According to HSE12s, the (110) surface of Fe2Co in I4/mmm (7.9 Å film) (remark: doubtful: it includes the strain energy of another functional's geometry) has a surface formation energy of 2.29 J m-2.